Calculated properties

Crystal; Symmetry; System; Method; Result
YIrGa; P6̄2m; non-spin-polarized; DFT (r2SCAN); "mass per unit volume 10.21 g/cm³; cohesive energy 5.60 eV/atom; N(EF) 0.61 per eV per atom"
FeS₂O₆F₂; C2; -; B3LYP; formation enthalpy -1.55 eV/atom